Calculated properties

## an N vacancy with added H near the interface of pseudomorphic Al0.25Ga0.75N on GaN(0001), 1.6 Å into the Al0.25Ga0.75N from interface 2, the N face, (000-1), of GaN against Al0.25Ga0.75N
HSE results
remark: one site in one model; not checked against measurements
binding energy (positive if bound) relative to interstitial H 5.0 Å into the Al0.25Ga0.75N (Fermi level at the CBM of GaN): 1.82 eV